Computed values

crystal & space group & method & E$_f$ [eV per atom] \\
\hline
Ag$_3$InF$_7$ & Cm & r²SCAN+rVV10 & -1.80 \\